First-principles data

| formula | space group | case | functional | result |
|---|---|---|---|---|
| AlBPSb | No. 156 | +2.4% axial strain along [0001] at fixed cross-section | GGA-PBEsol | strain energy per atom 7.400 meV per atom; uniaxial stress (tension positive) 5.021 GPa |
| cubic BAs | F-43m | -0.8% biaxial strain in the (111) plane | PET-OMat-S (machine-learned potential) | strain energy per atom 2.005 meV per atom; avg. in-plane stress (+ = tension) -2.863 GPa |
| marcasite-type FeSe2 | Pnnm | +2.4% biaxial strain in the (100) plane, other dimensions held | PET-MAD-S 1.6 (machine-learned potential) | strain energy per atom 16.63 meV per atom; avg. in-plane stress (+ = tension) 6.249 GPa |
| kotulskite (PdTe) | No. 194 | ε$_{biax}$ = +1.5% in the (0001) plane | PET-MAD-S 1.6 (machine-learned potential) | strain energy per atom 4.153 meV per atom; avg. in-plane stress (+ = tension) 2.012 GPa |
| Ruddlesden-Popper Ba2SnO4 | I4/mmm | +1.6% uniaxial strain along [001], other dimensions held | PET-OMat-S (machine-learned potential) | strain energy per atom 2.272 meV per atom; uniaxial stress (tension positive) 2.548 GPa |
| tetragonal SrC$_{2}$ | No. 139 | +2% axial strain along [110] at fixed cross-section | r²SCAN | strain energy per atom 2.131 meV per atom; uniaxial stress (tension positive) 1.798 GPa |
| zincite (ZnO) | - | ε$_{biax}$ = +0.8% in the (0001) plane | Tersoff (force field) | strain energy per atom 1.036 meV per atom; avg. in-plane stress (+ = tension) 1.761 GPa |
| rock-salt BaS | - | ε$_{biax}$ = +0.8% in the (001) plane | GGA-PBEsol | strain energy per atom 1.178 meV per atom; avg. in-plane stress (+ = tension) 0.886 GPa |